With PBEsol, we obtain for monoclinic TaNb3S8 (space group P2/m, no. 10) (-1.5% (001) biaxial strain) a cell length a of 6.118 Å, a cell length b of 3.244 Å, a lattice constant c of 11.26 Å, a crystal density of 5.322 g/cc, an average nearest-neighbour interatomic distance of 2.412 Å and a distance from niobium to the closest atom in its first coordination shell of 2.412 Å.

With PBEsol, we obtain for monoclinic SnSi4Ge5 (space group Cm, no. 8) a distance from tin to the closest atom in its first coordination shell of 2.579 Å and a maximum first-shell Sn–neighbour separation r_max of 2.623 Å.

Calculations on rhombohedral AlBN2 (space group R3m, no. 160) (+1% (0001) biaxial strain) with PET-OMat-S (machine-learned potential) yield a volume per atom of 8.5 A^3/atom.

With SevenNet-l3i5 (machine-learned potential), we obtain for tetragonal CSiO4 (space group I41md, no. 109) a lowest zone-centre optic mode frequency (negative when imaginary) of 172.7 1/cm.

With LAK, we obtain for TaNbAl6 (space group Cmmm) (-2.25% biaxial strain in the (010) plane) a near-Fermi-level density of states (DOS, window half-width ≈ 0.2 eV) of 0.116 states/eV per atom.

Calculations on hexagonal W3Ru3AlSi2 (space group P-62m, no. 189) (under 4 GPa pressure) with LAK yield a D(E_F) of 0.669 states/eV per atom.

With r²SCAN, we obtain for orthorhombic WTaIrPt (space group Pmm2, no. 25) (under 12 GPa pressure) a cell length a of 2.758 Å, a cell length b of 4.495 Å, a lattice constant c of 4.847 Å, a crystal density of 20.78 g/cc, an average nearest-neighbour interatomic distance of 2.731 Å and a distance from tantalum to the closest atom in its first coordination shell of 2.734 Å.

Calculations on Si11C (space group Pm) (+0.5% biaxial strain in the (001) plane) with PBEsol yield a near-Fermi-level density of states (DOS, window half-width ≈ 0.4 eV) of 0.071 states/eV per atom.

Calculations on rhombohedral Zr3Mo3Si2 (space group R32, no. 155) (+1% (0001) biaxial strain) with PBE yield a near-Fermi-level density of states (DOS, window half-width ≈ 0.2 eV) of 1.036 states/eV per atom.

Calculations on monoclinic Pb3ZrHf2O9 (space group Cm, no. 8) with PBE (remark: doubtful) yield an average electron effective mass of 0.35 m_e.

Calculations on monoclinic Ni3Sn2Bi2 (space group Cm, no. 8) ([100] axis strained uniaxially by +2%) with PBEsol yield a near-Fermi-level density of states (DOS, window half-width ≈ 0.2 eV) of 0.453 states/eV per atom, a strain energy per atom of 2.732 meV/atom and a stress along the uniaxial loading direction (positive for tension) of 2.297 GPa.

Calculations on SnSi7 (space group Pm) with r²SCAN yield a Voigt–Reuss–Hill shear modulus of 59.27 GPa, an E_VRH of 144.7 GPa, a ν (Hill average) of 0.221, an empirically predicted hardness H_V of 8.950 GPa, a longitudinal wave velocity of the polycrystalline aggregate of 7.410 km/s and a S-wave velocity of the polycrystalline material of 4.436 km/s.

Calculations on Co2FeAl (space group Cmmm) (Cmmm order with 50% unlike pairs) with PBEsol yield a volume per atom of 11.2 A^3/atom.

Calculations on tetragonal SrCaTi2O6 (space group I-42m, no. 121) (-1.5% (001) biaxial strain) with PBEsol (remark: doubtful) yield a m_h* (harmonic average over directions) of 1.039 m_e.

Calculations on tetragonal HfZr3O8 (space group P-4m2, no. 115) ([001] axis strained uniaxially by -2%) with PBE yield a mean transverse strain ε_trans of 0.203 %.

Calculations on rhombohedral copper(I) gallium oxide (space group R-3m, no. 166) (at the lattice parameters of CuInO2) with PBEsol yield a C44 of 35.83 GPa.

Calculations on cubic Nb3Co2Ga (space group Fd-3m, no. 227) with PBE yield a max. atomic spin moment m_s of 0.000 μB.

With PET-MAD-S 1.6 (machine-learned potential), we obtain for rhombohedral CuAlTi2O6 (space group R3, no. 146) (-1.5% (0001) biaxial strain) a volume per atom of 9.6 A^3/atom.

Calculations on ScInN2 (space group P-3m1) with PBE yield a crystal density of 6.350 g/cc, an average nearest-neighbour interatomic distance of 2.297 Å, a cell length a of 3.268 Å, a lattice constant c of 15.93 Å and an In-site bond length averaged over the 6 nearest neighbours of 2.336 Å.

Calculations on triclinic Cs2Rb2Fe3O5 (space group P-1, no. 2) with PBE+U yield a cell length a of 8.258 Å, a cell length b of 8.419 Å and a lattice constant c of 9.167 Å.

With PET-OMat-S+D3(BJ) (machine-learned potential), we obtain for Cs2TiCl6 (space group Fm-3m) (at 4.5 GPa) a lowest zone-centre optic mode frequency (negative when imaginary) of 68.31 1/cm.

Calculations on trigonal CrMoN2 (space group P-3m1, no. 164) with PET-OMat-S (machine-learned potential) yield an incompressibility of 269 GPa.

With SevenNet-l3i5 (machine-learned potential), we obtain for monoclinic MgMnCo2Ag2 (space group P21/m, no. 11) ([001] axis strained uniaxially by -1.5%) a volume per atom of 14.5 A^3/atom.

With HSE06, we obtain for tetragonal SrSnTi2O6 (space group P4/mmm, no. 123) (under 4 GPa pressure) a computed minimum direct band gap of 2.645 eV.